{"formula": "4H-SiC", "sg": "P6_3mc", "case": "V_C-V_C complex, on a hexagonal C lattice site and a quasi-cubic C lattice site, respectively, total spin moment 1 μB in the +3 charge state and 0 μB in the +2 charge state", "xc": "DD-r2SCAN", "remark": "the pair isn't bound at some charges; other motions may carry the capture; one vibration describes it poorly; such barriers missed their lab check, and real ones can be far lower", "Marcus capture barrier (electron capture at charge +3) [eV]": 1.91}